Calculated properties

compound  case  functional  remark  result
(101) surface of α-cristobalite SiO2 with a single-silanol density of 4.9 nm⁻²  etch step (*O)Si(OH)3 + H3PO4(g) → *OH + Si(OH)3(OPO(OH)2)(g) (H3PO4 breaking the last Si-O back bond; once the site has reacted with 2 H2O), 1.63 nm² slab model  HSE06-D3(BJ)//r²SCAN+rVV10  -  calculated gap of the thin slab with its surface states (before the step) 7.71 eV; highest occupied level of the slab (before the step, relative to vacuum) -9.18 eV; lowest unoccupied level of the slab (before the step, relative to vacuum) -1.48 eV; calculated gap of the thin slab with its surface states (after the step, with any gaseous product gone) 7.39 eV; highest occupied level of the slab (after the step, with any gaseous product gone, relative to vacuum) -8.68 eV; lowest unoccupied level of the slab (after the step, with any gaseous product gone, relative to vacuum) -1.29 eV
amorphous Si3N4 with 4.3 NH2 and 4.3 NH per nm²  etch step (*N)3Si(NH2) + HF(g) + HF(g) → (*N)2SiF(NH2) + *NH + HF(g) (HF breaking the Si-N back bond, with a second HF as the proton's relay), at the Si that starts bonded to N at 1.72, N at 1.75, N at 1.77 and N at 1.77 Å, whose 1.77 Å bond breaks, 1.16 nm² cell  HSE06-D3(BJ)//r²SCAN+rVV10  its edge-sharing tetrahedra may be unusually reactive; one patch of a glass that a learned potential made; one site of one small amorphous model; the surface is metastable, as it has a lower form  calculated gap of the thin slab with its surface states (after the step, with any gaseous product gone) 4.51 eV; highest occupied level of the slab (after the step, with any gaseous product gone, relative to vacuum) -5.34 eV; lowest unoccupied level of the slab (after the step, with any gaseous product gone, relative to vacuum) -0.83 eV
clean Si(100)-p(2×2) with asymmetric dimers  etch step CH2F2(g) → CH2F (on 1 Si) + F (on 1 Si) (CH2F2 breaking its C-F bond), 1.18 nm² slab model  HSE06-D3(BJ)//r²SCAN+rVV10  its electronic state is in doubt; its k-points omit Γ, so the gap may be too wide  calculated gap of the thin slab with its surface states (with the products adsorbed) 0.56 eV